* Ti3V3MoFe [R-3]: HSE06 DOS within ~0.4 eV of E_F 0.729 states/eV per atom
* Nb12AlSi5C6 [P-62m]: OFR2 DOS within ~0.4 eV of E_F 0.389 states/eV per atom
* In5AlN3As3 [P3m1], on the lattice of In5AlN3P3: PBEsol DOS within ~0.4 eV of E_F 0.100 states/eV per atom
* Ti2Si2O7 [C2/m], ε_[010] = +1.5%, uniaxial: vdW-DF DOS within ~0.4 eV of E_F 0.443 states/eV per atom, DOS spin polarization near E_F 90.45 %, largest on-site spin moment 0.908 μB
* ZrNiGe [Pnma]: mBEEF DOS within ~0.4 eV of E_F 0.441 states/eV per atom
* ZrMn6AlIn3Sn2 [P-6m2], spins antiparallel between neighbouring (10-11) planes: MS-PBEl DOS within ~0.4 eV of E_F 0.716 states/eV per atom, largest on-site spin moment 2.846 μB
* B5AlP5As [P3m1], ε_[11-20] = +3%, uniaxial: r²SCAN DOS within ~0.4 eV of E_F 0.040 states/eV per atom, strain energy 10.51 meV/atom, uniaxial stress (tension positive) 8.402 GPa
* Y8Fe2InGa5 [I4/mmm]: PBEsol DOS within ~0.4 eV of E_F 0.805 states/eV per atom, DOS spin polarization near E_F -29.56 %, G_Hill 34.36 GPa, E_Hill 88.69 GPa, C11 130.2 GPa, C12 25.52 GPa
* Ba3Ta2CrO9 [P-3m1], +2% uniaxial strain along [0001]: r²SCAN DOS within ~0.4 eV of E_F 0.152 states/eV per atom, largest on-site spin moment 2.322 μB, strain energy 4.249 meV/atom, uniaxial stress (tension positive) 5.094 GPa
* FeRuGa [Amm2]: PBEsol DOS within ~0.4 eV of E_F 0.913 states/eV per atom, DOS spin polarization near E_F 8.55 %, largest on-site spin moment 2.311 μB
* Ti2ZrMoS8 [P2/m], ε_[100] = -1.5%, uniaxial: HSE06 DOS within ~0.4 eV of E_F 0.103 states/eV per atom, DOS spin polarization near E_F 76.32 %, largest on-site spin moment 1.478 μB
* Sn4Hg3PbSe2Te6 [Pm]: r²SCAN DOS within ~0.4 eV of E_F 0.291 states/eV per atom
* Mn3Si4 [I4/mmm], spins antiparallel between neighbouring (100) planes: MS-B86bl DOS within ~0.4 eV of E_F 0.467 states/eV per atom
* divanadium carbide (V2C) [Pnma]: LDA DOS within ~0.4 eV of E_F 0.599 states/eV per atom
* Ta3TiRh4Cu16 [P-43m], under 4 GPa: PBEsol DOS within ~0.4 eV of E_F 0.473 states/eV per atom
* IrRh5Al8 [P2/m], ε_biax = +1.5% in the (001) plane: optB88-vdW DOS within ~0.4 eV of E_F 0.428 states/eV per atom
* HfZr4Se5Te5 [P3m1], ε_[1-100] = +3%, uniaxial: r2SCAN+rVV10 DOS within ~0.4 eV of E_F 0.218 states/eV per atom, strain energy 6.484 meV/atom, uniaxial stress (tension positive) 2.546 GPa
* HfVSe4 [P21/m], ferromagnetically ordered: MVS DOS within ~0.4 eV of E_F 0.403 states/eV per atom, DOS spin polarization near E_F 73.23 %, largest on-site spin moment 1.299 μB
* Pt7Ge4 [Imm2]: r²SCAN DOS within ~0.4 eV of E_F 0.324 states/eV per atom
* Fe3GaC2 [P63/mmc]: AM05 DOS within ~0.4 eV of E_F 0.834 states/eV per atom, DOS spin polarization near E_F -36.06 %, largest on-site spin moment 1.635 μB
* TaWNb2S8 [P3m1]: r2SCAN+D3(BJ) DOS within ~0.4 eV of E_F 0.501 states/eV per atom, G_Hill 30.71 GPa, E_Hill 78.17 GPa, C11 206.0 GPa, C12 69.57 GPa, C13 8.39 GPa
* Sc2Ti6AsP3 [Amm2]: LAK DOS within ~0.4 eV of E_F 0.706 states/eV per atom
* Sr3Sc2HfO9 [P-3m1]: PBEsol DOS within ~0.4 eV of E_F 0.724 states/eV per atom
* Mn2Fe3Pt3 [R3m], at 3 GPa: PBEsol (remark: doubtful: the run may have ended in a false, metastable or unconverged electronic or spin state) DOS within ~0.4 eV of E_F 1.051 states/eV per atom, largest on-site spin moment 3.202 μB